Relaxed structures from a DFT study of Ga on In's site next to Ti on In's site in In2O3 (Ia-3); on the In site with 6 O at 2.13 to 2.23 Å

They can include metastable forms, forms that only their symmetry keeps from distorting, and reference structures, such as a clean host or a free molecule. Many lattices were held, and may come from another functional. Learned potentials proposed many of the starting structures, and made any amorphous part.

A supercell with the defect (1 Ga, 62 In, 96 O and 1 Ti atoms, charge +1), relaxed in r2SCAN:
160
Lattice="0 -10.157 -10.157 0 -10.157 10.157 -10.157 0 10.157" pbc="T T T"
In -2.197 -10.153 -7.619
O -0.961 -11.583 -6.423
O -1.43 -8.818 -6.04
In -2.53 -12.363 -5.084
In -0.002 -10.157 -5.077
O -1.421 -13.91 -4.105
O -3.698 -8.823 -4.101
O -4.103 -11.593 -3.749
O -1.34 -11.129 -3.652
O -0.979 -6.504 -3.745
In 0 -12.694 -2.88
In -2.187 -15.241 -2.532
In -2.886 -10.158 -2.546
In -2.199 -5.076 -2.538
In -5.091 -12.684 -2.215
In -0.001 -7.615 -2.2
O -6.507 -11.051 -1.533
O -3.738 -14.257 -1.431
O -1.351 -9.184 -1.421
O -0.967 -13.804 -1.335
O -4.115 -8.71 -1.343
O -0.948 -3.618 -1.333
O -1.4 -16.568 -0.954
O -3.703 -11.48 -0.977
O -1.42 -6.407 -0.968
In -7.638 -12.299 -0.053
In -5.131 -10.111 -0.052
In -5.085 -15.22 -0.005
In -2.552 -13.025 -0.009
In -0.004 -10.157 0.002
In -2.538 -7.953 0.002
In -5.095 -5.086 0.009
In -2.537 -2.874 0.004
O -6.594 -8.699 0.884
O -3.662 -16.564 0.974
O -1.44 -11.494 0.972
O -3.665 -6.411 0.959
O -1.409 -1.322 0.957
O -0.977 -18.862 1.346
O -4.116 -13.792 1.334
O -6.061 -11.52 1.297
O -4.111 -3.66 1.335
O -1.333 -14.274 1.424
O -8.819 -11.109 1.395
O -3.778 -9.181 1.408
O -0.98 -8.73 1.354
O -6.465 -6.087 1.378
O -1.337 -4.104 1.424
In -0.008 -12.693 2.205
In -5.081 -7.6 2.186
In -2.886 -15.232 2.541
In -7.29 -10.141 2.519
In -2.209 -10.149 2.542
In -2.87 -5.079 2.54
In -5.09 -12.684 2.862
In -10.148 -7.619 2.869
In -5.068 -2.54 2.872
O -1.332 -16.212 3.635
O -3.742 -11.127 3.643
O -8.822 -9.187 3.647
O -6.397 -4.124 3.64
O -3.733 -0.974 3.648
O -6.412 -14.272 3.66
O -9.183 -13.821 3.729
O -6.059 -8.739 3.692
O -4.1 -6.512 3.734
O -1.333 -6.055 3.661
O -4.111 -16.662 3.752
O -0.964 -11.579 3.753
O -3.658 -13.897 4.106
O -6.511 -11.499 4.081
O -1.407 -8.826 4.133
O -8.735 -6.414 4.071
O -3.641 -3.744 4.104
In -2.553 -17.444 5.089
In -10.15 -15.244 5.083
In -5.076 -15.244 5.094
In -0.008 -15.23 5.072
In -7.616 -13.041 5.074
In -2.54 -12.361 5.075
In -5.08 -10.161 5.065
In -7.62 -7.958 5.067
In -2.527 -7.283 5.088
In -5.06 -5.086 5.078
In -7.599 -2.897 5.071
In -5.088 -0.021 5.078
O -8.728 -11.5 6.047
O -3.654 -8.826 6.044
O -6.503 -6.422 6.036
O -6.513 -16.609 6.115
O -1.423 -13.893 6.058
O -6.055 -13.828 6.427
O -4.105 -11.586 6.411
O -9.185 -8.727 6.414
O -0.926 -6.54 6.433
O -6.041 -3.668 6.41
O -6.488 -19.445 6.54
O -3.766 -16.228 6.542
O -8.821 -14.272 6.511
O -1.327 -11.134 6.511
O -6.418 -9.191 6.483
O -3.719 -6.06 6.506
O -8.82 -4.097 6.504
In -5.134 -17.813 7.302
In -5.079 -7.622 7.272
In -7.296 -15.236 7.631
In -7.956 -10.157 7.615
In -2.872 -10.154 7.62
In -7.276 -5.077 7.613
In -10.12 -17.78 7.999
In -5.071 -12.701 7.955
O -3.745 -14.282 8.74
O -6.416 -11.137 8.726
O -1.323 -9.168 8.741
O -8.815 -6.044 8.733
O -9.129 -1.227 8.707
O -8.764 -16.222 8.802
O -9.184 -11.584 8.823
O -4.104 -8.731 8.815
O -6.047 -6.492 8.81
O -6.208 -16.801 8.941
O -6.501 -13.921 9.185
O -3.649 -11.498 9.181
O -8.735 -8.816 9.187
O -6.508 -3.696 9.172
O -8.674 -18.795 9.405
In -10.14 -20.269 10.155
Ti -7.639 -17.446 10.168
In -10.146 -15.226 10.157
In -7.617 -12.357 10.158
In -5.08 -10.157 10.158
In -2.548 -7.945 10.161
In -7.617 -7.274 10.158
In -10.149 -5.07 10.158
O -8.731 -13.91 11.137
O -6.512 -8.818 11.139
O -8.724 -3.708 11.101
O -9.043 -16.76 11.407
O -6.053 -11.587 11.489
O -9.186 -6.497 11.512
O -8.824 -11.127 11.591
O -3.744 -9.182 11.583
O -6.419 -6.042 11.576
In -10.151 -2.533 12.346
In -5.086 -7.617 12.365
In -7.938 -15.233 12.693
In -7.28 -10.159 12.706
In -7.956 -5.077 12.696
In -10.147 -7.624 13.054
O -9.177 -13.808 13.896
O -8.819 -9.202 13.869
O -6.057 -8.73 13.92
O -6.5 -11.512 14.249
O -8.714 -6.442 14.298
In -10.148 -10.168 15.276
In -7.628 -7.999 15.289
O -8.636 -11.478 16.242
O -9.101 -8.882 16.769
In -10.138 -12.674 17.444
Ga -7.906 -10.287 17.63
